1. tetragonal Nb4N3 in I4/mmm, Ga dissolved, chemical potentials bounded by the elemental phases or spontaneous vacancy formation, competing compounds not considered: PBEsol on r2SCAN geometries (remark: the same calculation in r2SCAN missed its lab check) equilibrium activation energy of diffusion by Nb vacancies, from its most stable site (Nb-rich) 5.41 eV, equilibrium activation energy of diffusion by Nb vacancies, from its most stable site (N-rich) 3.37 eV
2. SiH4* dissociation into SiH3* and H* on Si-terminated Mo3Si(110) with 6.7 preadsorbed I atoms per nm², simulation cell of 1.35 nm² in the surface plane: optB88-vdW//rev-vdW-DF2 (remark: the same calculation in rev-vdW-DF2 missed its lab check on clean surfaces' barriers; an adsorbed state may be short-lived; the layer rearranges into a higher form than its reference, and a lower one may exist) activation barrier from the adsorbed reactant 1.05 eV
3. otherwise clean GaAs(110) under +3.0% in-plane strain, reaction CH3* + H* → CH4(g) (recombinative desorption) at two bonded surface atoms (Ga-CH3 and As-H), 1.44 nm² slab cell: rev-vdW-DF2//r2SCAN+rVV10 (remark: not checked against measurements) reaction energy (to the separated products) -0.23 eV, reaction energy (to the adsorbed products, before desorption) -0.38 eV, desorption energy of the gaseous product 0.15 eV
4. cubic NbC in Fm-3m, bound N–vacancy pair, with the vacancy on the Nb site,: DFT-r2SCAN (remark: not checked against measurements) log10 of the vacancies per host atom needed to trap half of the N (100 °C) -50.0, log10 of the vacancies per host atom needed to trap half of the N (400 °C) -27.8, log10 of the vacancies per host atom needed to trap half of the N (800 °C) -17.5
5. amorphous In-Ga-Zn-O (In:Ga:Zn = 4:1:1), Ga atom (bonded to 4 O at 1.80 to 1.87 Å), defect-free, melt-quenched sample 6: r2SCAN with semicore states (remark: such values missed their lab check; a learned potential made the glass) quadrupole coupling C_Q of ⁷¹Ga -17.4 MHz
6. amorphous In-Ga-Zn-O (In:Ga:Zn = 3:2:1), O atom (bonded to 3 In at 2.06 to 2.23 Å), defect-free, melt-quenched sample 8: r2SCAN with semicore states (remark: such values missed their lab check; a learned potential made the glass) quadrupole coupling C_Q of ¹⁷O 5.85 MHz
7. diffusion of the O self-interstitial along the Σ5 (310)[001] symmetric tilt grain boundary in rock-salt MgO, charge -2: DFT-PBEsol (remark: the same calculation in r2SCAN missed its lab check; no finite-size charge correction) migration barrier (along [001]) 0.35 eV, migration barrier (along [1-30]) 2.52 eV, migration barrier in the easiest direction minus the bulk's 0.03 eV
8. chd adsorbed on Ru(0001) precovered with 2.5 acac per nm², 1.59 nm² cell, acac: acetylacetonate, chd: 1,3-cyclohexadiene: optB88-vdW//rev-vdW-DF2 (remark: the same calculation in rev-vdW-DF2 missed its lab check on clean surfaces; the clean surface's cell may differ in width) change in adsorption energy from the clean surface (positive if weaker) 0.88 eV
9. interstitial B at the NiAl(110)/O-terminated α-quartz SiO2(0001) interface, A = 1.74 nm² per solute, coincidence lattice of 15:8 surface meshes, azimuthal rotation 30°, SiO2 strained by 2.9% and 0.8%: RPBE (remark: the same calculation in r2SCAN missed its lab check; an idealized interface, with no sites tried inside the SiO2; the partner has distorted; may depend strongly on the coverage; on the faces it's nearly two separate defects; the fracture surfaces are metastable; the conductor would break within itself first; the bare oxygen-rich face may have a lower form) Rice-Wang change in the work of separation per solute atom (negative if embrittling) (solute on the NiAl fracture surface) 0.32 eV
10. H2* → 2 H* on PF3-precovered Mo(110) (3.6 PF3/nm²), simulation cell of 1.12 nm² in the surface plane: r2SCAN+rVV10//rev-vdW-DF2 (remark: not checked against measurements; it may split as it lands) reaction energy (each species adsorbed separately) -1.15 eV
11. Ga2O3 in the amorphous phase, O atom (of a hydroxyl; neighbours Ga at 1.86 Å (which has 4 O), Ga at 1.91 Å (5 O); H at 0.991 Å; 0.99 Å from the defect) at interstitial H (charge -1; as a hydroxyl; nearest metals Ga at 2.5 Å, Ga at 2.5 Å, Ga at 2.7 Å, Ga at 3.2 Å and Ga at 3.2 Å): DFT-r2SCAN (remark: not checked against measurements; a learned potential made the glass; metals trap two of the electrons; without the cell's charged background, about 0.2 eV higher per unit of positive charge; with the core hole its sign may differ) initial-state O 1s binding-energy shift (relative to its element's mean in the defect-free film) 0.04 eV, initial-state O 1s binding-energy shift (relative to the same atom without the defect) -0.42 eV
12. amorphous SiO2 with an amorphous HfO2 overlayer, O atom (bonded to 4 Hf at 2.11 to 2.69 Å; 2.5 Å from the defect's centre; 2.7 Å into the amorphous HfO2 from the interface) at interstitial O (charge 0; 1.8 Å into the amorphous HfO2 from the interface) in a stack: PBEsol ΔSCF on HSE06 geometries (remark: atoms' shifts narrowly missed their lab check; one small model of the interface; includes a wider rearrangement of the stack; atoms move off their sites) core-level O 1s binding-energy shift (relative to the same atom without the defect) 0.21 eV, initial-state part of the O 1s shift (relative to the same atom without the defect) 0.18 eV, final-state (screening) part of the O 1s shift (relative to the same atom without the defect) 0.03 eV
13. (111) surface of germanium with every outermost atom terminated by a single hydrogen atom, etch step (*Ge)GeF3 + HF(g) + NH3(g) → *GeH + GeF4(g) + NH3(g) (HF breaking the last Ge-Ge back bond, with NH3 as the proton's relay; once the site has reacted with 2 HF), periodic slab with a lateral area of 1.25 nm²: r2SCAN+rVV10 (remark: the saddle covers only a later part of the step) Ge-F distance at the transition state (a bond that the reaction forms) 1.70 Å, N-H distance at the transition state (a bond that the reaction forms) 1.02 Å, Ge-H distance at the transition state (a bond that the reaction forms) 1.80 Å, F-H distance at the transition state (a bond that the reaction breaks) 2.26 Å, N-H distance at the transition state (a bond that the reaction breaks) 1.34 Å, Ge-Ge distance at the transition state (a bond that the reaction breaks) 6.14 Å
14. gaseous NbI, name: niobium monoiodide: G0W0@ωB97X-D3(BJ)//ωB97X-D3(BJ) (remark: not checked against measurements) binding energy of occupied level 1 (counted from the highest, with levels of like energy grouped) 7.2 eV, binding energy of occupied level 2 (counted from the highest, with levels of like energy grouped) 7.3 eV, binding energy of occupied level 3 (counted from the highest, with levels of like energy grouped) 7.6 eV, binding energy of occupied level 4 (counted from the highest, with levels of like energy grouped) 7.8 eV, binding energy of occupied level 5 (counted from the highest, with levels of like energy grouped) 9.4 eV, binding energy of occupied level 6 (counted from the highest, with levels of like energy grouped) 9.8 eV
15. α-cristobalite SiO2(101) with a single-silanol density of 4.9 nm⁻², reaction O-W(NtBu)2(NMe2)* + NH3 → O-W(NtBu)2(NH2)* + HNMe2 (co-reactant's ligand exchange; following O-H* + W(NtBu)2(NMe2)2 → O-W(NtBu)2(NMe2)* + HNMe2; the grafted W is bonded to one O of the surface), periodic cell with a 1.63 nm² cross section: transition-state theory on RPBE//r2SCAN+rVV10 (remark: r2SCAN+rVV10 missed its lab check on barriers; a higher saddle may lie on the way) log10 of the rate constant of crossing the barrier in s⁻¹ (from the adsorbed state, 300 °C) -0.5, log10 of the rate constant of crossing the barrier in s⁻¹ (from the adsorbed state, 400 °C) 1.2
16. monoclinic ZrO2 in P21/c, Cl on O's site next to Mg on Zr's site, charge -2, spin 1/2, on the O site with 3 Zr at a mean 2.09 Å, about C1 symmetry, nucleus: Zr with 7 O at 2.05 to 2.29 Å, 3.29 Å from the atom with the most spin: DFT-HSE06 net spin on the atom (in its Voronoi cell) 0.037 electrons, net s spin on the atom (in its PAW sphere) 0.002 electrons, net d spin on the atom (in its PAW sphere) 0.025 electrons